Crystal, Space group, Functional, Remark, Result, observed
ilmenite FeTiO₃, R-3, HSE06+D3, D3 may have made this false, formation energy -2.57 eV/atom, formation enthalpy -288.5 kcal/mol (ilmenite)
Sm₂Mn₃Sb₄S₁₂, C2/m, r2SCAN+rVV10, -, lattice constant a 19.869 Å; lattice constant b 3.852 Å; lattice constant c 14.787 Å; cell angle β 126.69 degrees, -